## GaIn₆P₇ (R3m)
GFN1-xTB (tight binding) results
min. optical phonon freq. at Γ (imag. as negative): 28.16 cm-1